Calculated properties

crystal & space group & system & functional & calculated band gap [eV] \\
\hline
ReSTe & F$\bar{4}$3m, no. 216 & under +1.5% shear between [001] and [110] & optB88-vdW & 0.00 \\
TiGe & F$\bar{4}$3m, no. 216 & - & PBEsol & 0.20 \\